Simulation summary

compound  symmetry  case  theory  remark  result
sapphire (Al2O3)  -  Bi at the Al position, charge -2, atom: O with 3 Al at 1.81 to 1.91 Å, 1 Bi at 2.15 Å and 1 O at 2.28 Å, 2.2 Å from the defect  PBEsol ΔSCF on r²SCAN geometries  such values missed their lab check  O 1s core-level shift relative to the perfect crystal -1.43 eV
amorphous Si3N4 (NH2: 4.3 nm⁻², NH: 4.3 nm⁻²)  -  O atom (bonded to C and Hf; accepting an H bond from N; one of 3 alike) of intact adsorbed Hf(OMe)4, coverage 0.86 per nm²  r²SCAN ΔSCF on r²SCAN+rVV10 geometries  not checked against measurements; one small patch, and a learned potential made the glass; the surface is metastable, as it has a lower form  O 1s core-electron binding energy shift (ΔCEBE) relative to O bonded to both C and Hf in gas-phase tetramethoxyhafnium -1.40 eV; initial-state part of the O 1s shift (relative to O bonded to C and Hf in gaseous Hf(OMe)4) -0.34 eV; final-state (screening) part of the O 1s shift (relative to O bonded to C and Hf in gaseous Hf(OMe)4) -1.06 eV
HfO2/SiO2 bilayer on (001)-oriented Si0.75Ge0.25 epitaxially strained to the Si lattice  -  O atom (bonded to 2 Si at 1.64 Å with an angle of 147°; 1.6 Å from the defect's centre; at the Si0.75Ge0.25/SiO2 interface at the channel's lower face) at a Si dangling bond (backed by two Ge and one O) (charge 0; spin moment 1 μB; 0.4 Å into the Si0.75Ge0.25 from the Si0.75Ge0.25/SiO2 interface at the channel's lower face) in a stack  r²SCAN ΔSCF on HSE06 geometries  atoms' shifts narrowly missed their lab check; one small model of the interface; the alloy is an ordered stand-in; the mean of any spin-split line  O 1s core-level shift (CLS) referenced to the mean binding energy within the a-SiO2 on the channel's upper side in the absence of the defect -1.29 eV
Mo(110)-(2×1)-O (θ = 1/2, 3-fold hollow sites)  -  O atom (bonded to Mo, and to 2 Mo of the surface) of intact adsorbed MoO2Cl2, coverage 0.89 per nm²  RPBE ΔSCF on r²SCAN+rVV10 geometries  not checked against measurements; partly dissociated, with a bond stretched by over 18%  O 1s core-level shift (CLS) from O bound to Mo in gas-phase MoO2Cl2 after conversion to the vacuum scale by adding the adsorbate-free surface's work function -2.66 eV
amorphous InGaZnO4 of low density (5.53 g/cm³)  -  O atom (neighbours Ga at 1.82 Å (which has 4 O), Ga at 1.89 Å (3 O), In at 2.06 Å (5 O); 3.01 Å from the defect) at an O vacancy (charge 0; the missing O was bonded to 2 In, 1 Ga and 1 Zn; nearest metals Ga at 1.4 Å, Zn at 1.6 Å, In at 2.5 Å, In at 2.9 Å and Ga at 3.1 Å)  r²SCAN ΔSCF  not checked against measurements; a learned potential made the glass  O 1s chemical shift in binding energy, referenced to the average of all O sites in the defect-free film 0.54 eV
O4 Si1 Zr1  I4_1/amd  Al at the Si position, charge -1, atom: O with 1 Al at 1.73 Å and 2 Zr at 2.04 to 2.20 Å, 1.7 Å from the defect  r²SCAN ΔSCF  such values missed their lab check  O 1s core-level shift relative to the perfect crystal -1.15 eV; initial-state contribution to the O 1s core-level shift relative to the perfect crystal -0.97 eV; core-hole screening component of the oxygen 1s XPS chemical shift vs. the defect-free crystal -0.18 eV
2H-WSe2  P6_3/mmc  O at the Se position complexed with interstitial H, 2H polytype, at the measured lattice, charge +1, atom: O with 1 H at 0.97 Å and 3 W at 2.19 Å, part of the defect  HSE06 ΔSCF on r²SCAN geometries  such values missed their lab check  O 1s BE shift referenced to the oxygen-on-selenium defect with charge 0 2.99 eV
W(110)/a-HfO2/W(110) stack with 6.2 extra O atoms per nm²  -  O atom (bonded to 3 Hf at 2.07 to 2.23 Å; 5.0 Å into the amorphous HfO2 from the electrode's outer plane) in a stack  PBEsol ΔSCF on r²SCAN geometries  atoms' shifts narrowly missed their lab check; one small model of the interface; the stack has a lower, rebuilt form; the shift's zero is unsure by a few tenths of an eV  O 1s core-level shift with respect to the mean binding energy in a-HfO2 3–5.5 Å from the metal -0.19 eV; initial-state part of the O 1s XPS chemical shift, measured from the mean peak position 3–5.5 Å away from the metal in the amorphous HfO2 -0.17 eV; final-state contribution to the O 1s core-level shift relative to the mean line in amorphous HfO2 3 to 5.5 Å from the metal -0.02 eV
Si(001) with an overlayer of SiO2 (model 3)  -  O atom (bonded to 2 Si at 1.60 to 1.64 Å with an angle of 149°; 3.0 Å from the defect's centre; 4.2 Å into the amorphous SiO2 from the interface) at interstitial H (charge -1; 4.5 Å into the amorphous SiO2 from the interface) in a stack  HSE06 ΔSCF  atoms' shifts narrowly missed their lab check; one small model of the interface  XPS binding-energy shift of O 1s from the same atom's defect-free value -0.89 eV
α-quartz SiO2  P3_221  interstitial F complexed with interstitial H, charge 0, atom: O with 1 H at 0.97 Å and 1 Si at 1.65 Å, 1.0 Å from the defect  PBEsol ΔSCF on r²SCAN geometries  such values missed their lab check  O 1s core-level shift relative to the perfect crystal 0.52 eV
bixbyite In2O3  -  Mg at the In position complexed with Si at the In position, charge 0, on the In site with 6 O at 2.13 to 2.23 Å, atom: O with 1 Si at 1.66 Å and 2 In at 2.36 Å, 1.7 Å from the defect  PBEsol ΔSCF on r²SCAN geometries  such values missed their lab check  O 1s core-level shift relative to the perfect crystal 0.15 eV
hydroxylated monoclinic HfO2(-111), with 2.3 terminal OH and 2.3 bridging OH per nm²  -  O atom (in CO2; bonded to C, and to Hf of the surface; one of 2 alike) of reacted CO2 (turned into CHO3 (with OH from the slab, on Hf)), coverage 0.76 per nm²  r²SCAN ΔSCF on r²SCAN+rVV10 geometries  not checked against measurements; other products may be lower  chemical shift ΔE_b of the oxygen 1s binding energy relative to oxygen bonded to carbon in CO2 vapour -4.08 eV; ΔBE_initial(O 1s) vs. O bonded to C in CO2(g) -1.73 eV; O 1s BE shift due to final-state effects, referenced to O bound to C in CO2 vapor -2.35 eV